DFT results

At the PBE level, Sr2ZrNbO6 (space group P4/mmm) (at 2 GPa) shows a DOS near EF (about ±0.2 eV) of 0.226 states/eV per atom.

According to r2SCAN, As2 Ga1 In6 P5 (space group I4mm, no. 107) (ε_biax = +0.8% in the (001) plane) has an a of 3.896 Å, a cell parameter along the c axis of 39.09 Å, a ρ of 5.952 g/cm^3, a nearest-neighbor distance averaged over all atoms of 2.651 Å, a shortest P nearest-neighbour distance of 2.445 Å and a maximum first-shell bond length around phosphorus of 3.381 Å.